Calculated properties

Within r²SCAN on r²SCAN+rVV10 geometries, the reaction B-O + H2O → B-OH + H-O of one molecule with one B-O bond in Si₃₀B₈O₇₂ model of borosilicate glass with four B for every 15 Si (at one 1.36 Å bond chosen for a low-energy saddle point, where the B under attack has 3 O neighbours and the leaving O has 1 B and 1 Si, its other bond lying at 141° to this one) (remark: not checked against measurements; the glass is a bond-switching model) is found to have an energy of the molecule beside the bond before it reacts (relative to the free gas and the empty glass) of -0.39 eV.

The reaction Si-Si + NH3 → Si-NH2 + H-Si of one molecule with one Si-Si bond in a-Si:H with C_H = 10 at.% (simulation cell: H₁₂Si₁₀₈) (for a typical Si–Si bond of 2.36 Å, with 4 Si neighbors on the attacked atom and 4 on the leaving atom, whose other bonds make angles of 88°, 102° and 111° with this bond) was studied in rev-vdW-DF2 on r²SCAN+rVV10 geometries (remark: not checked against measurements; a learned potential made the glass; other bonds change too; some cells of the glass have a lower form), where its energy of the molecule beside the bond before it reacts (relative to the free gas and the empty glass) equals 1.24 eV.

The reaction Si-O + HCl → Si-Cl + H-O of one molecule with one Si-O bond in organosilicate glass (SiCOH) with one methyl group to three Si (modelled as Si30C10O55H30) (at one 1.65 Å bond picked for a low transition state, with the attacked Si bonded to 3 O and 1 C, and the leaving O to 2 Si at an angle of 122° to the bond) was studied in rev-vdW-DF2 on r²SCAN+rVV10 geometries (remark: not checked against measurements; the glass is a bond-switching model), where its energy of the molecule beside the bond before it reacts (relative to the free gas and the empty glass) equals -0.42 eV.

Within r²SCAN on r²SCAN+rVV10 geometries, the reaction Si-O + NH3 → Si-NH2 + H-O of one molecule with one Si-O bond in amorphous SiO2 with one OH group to six Si (modelled as Si36O75H6) (at one 1.61 Å bond picked as typical, with the attacked Si bonded to 4 O, and the leaving O to 2 Si at an angle of 156° to the bond) (remark: not checked against measurements; the glass is a bond-switching model) is found to have an energy of the molecule beside the bond before it reacts (relative to the free gas and the empty glass) of -0.11 eV.

Within r²SCAN+rVV10, the reaction Si-H + HBr → Si-Br + H2 of one molecule with one Si-H bond in a-SiN:H with 20 at.% H (Si₄₄N₆₂H₂₆ model) (cleavage of one typical 1.48 Å bond between the attacked Si (bonded to 2 H, 2 N) and H (bonded to 1 Si)) (remark: not checked against measurements; the glass is a bond-switching model) is found to have an energy of the molecule beside the bond before it reacts (relative to the free gas and the empty glass) of 1.73 eV.

Within PBE0-D3(BJ) on r²SCAN+rVV10 geometries, the reaction Al-O + H2O → Al-OH + H-O of one molecule with one Al-O bond in amorphous-phase Zr₂Al₂O₇ (one typical bond, r(Al–O) = 1.81 Å, CN(attacked Al) = 5 O, CN(leaving O) = 1 Al + 2 Zr, θ at O = 112°, 133° relative to the bond) (remark: not checked against measurements; a learned potential made the glass; other bonds change too; the search is unsure in glasses with a metal) is found to have an energy of the molecule beside the bond before it reacts (relative to the free gas and the empty glass) of 0.72 eV.

The reaction Si-H + H2O → Si-OH + H2 of one molecule with one Si-H bond in amorphous hydrogenated silicon carbonitride (a-SiCN:H) containing 39 at.% hydrogen (Si₃₆N₂₂C₂₈H₅₄ model) (cleavage of one typical 1.49 Å bond between the attacked Si (bonded to 1 H, 3 C) and H (bonded to 1 Si)) was studied in r²SCAN on r²SCAN+rVV10 geometries (remark: not checked against measurements; the glass is a bond-switching model), where its energy of the molecule beside the bond before it reacts (relative to the free gas and the empty glass) equals -0.17 eV.

The reaction Si-CH3 + H2S → Si-SH + CH4 of one molecule with one Si-CH3 bond in organosilica glass (SiCOH) with Si:CH3 = 3:2 (model composition Si₂₇C₁₈O₄₅H₅₄) (scission of one 1.84 Å bond chosen for its low-lying transition state, with 3 O and 1 C around the attacked silicon and 3 H and 1 Si around the leaving carbon, whose other bonds lie 109°, 112° and 112° from it) was studied in r²SCAN on r²SCAN+rVV10 geometries (remark: not checked against measurements; the glass is a bond-switching model), where its energy of the molecule beside the bond before it reacts (relative to the free gas and the empty glass) equals 0.01 eV.